Simulation summary

transition-state theory on rev-vdW-DF2//r2SCAN+rVV10 run on amorphous Si3N4 with 4.3 NH2 and 4.3 NH per nm², reaction [C2H3O2]* + Hf(NO3)4 → NO3* + [C2H3O2]Hf(NO3)3 at a full inhibitor layer of acetic acid (bound by AcOH + NH2* → C2H3O2* + NH3; 4.3 per nm²), less one molecule per cell,, 1.16 nm² cell, gas at 10 Pa (remark: not checked against measurements; from a constrained structure, not a true saddle; its edge-sharing tetrahedra may be unusually reactive; one patch of a glass that a learned potential made; the slab has a lower form; with estimated vibrations) finished: log k (base 10, k in s⁻¹) for the surface reaction from the adsorbed state at 250 °C = -6.8